First-principles data

[r2SCAN+rVV10] amorphous Si3N4 slab terminated by NH2 (4.3 nm⁻²) and NH (4.3 nm⁻²), surface Si atom (bonded to 3 N, and to F of the adsorbate; 1.3 Å below the adsorbate-free surface's top heavy atom) beside reacted MoF6 (split into F5Mo (on N) and F (on Si)), adsorbed at an areal density of 0.86/nm² (remark: one small patch, and a learned potential made the glass; the surface is metastable, as it has a lower form; other products may be lower): shortest bond length Si-N = 1.70 Å, longest bond length Si-N = 1.72 Å, bond length Si-F (to the adsorbate) = 1.60 Å